First-principles data

Crystal & Space group & System & Theory & Remark & Result \\
\hline
Ta$_{2}$NiBe$_{3}$ & R$\bar{3}$m & (01$\bar{1}$5) face & DFT-r2SCAN & - & vacuum work function 4.32 eV \\
Mo$_{3}$Tc$_{2}$Si$_{3}$ & P6$_{3}$/mcm & - & DFT-r2SCAN & the magnetic order is undecided & largest atom-resolved magnetic moment 0.17 μ_B; J$_{s}$ 0.09 T; spin polarization ratio at the Fermi energy (absolute value) 14 %; ferromagnetic stabilization energy relative to the lowest competing magnetic order 1 meV per magnetic atom \\